Computed values

rev-vdW-DF2 gives atomic Cl adsorbed on Si-terminated Mo3Si(110) precovered with 4.4 Cl per nm² (1.35 nm² cell) a shortest Cl–Mo bond length between adsorbate and surface of 2.38 Å.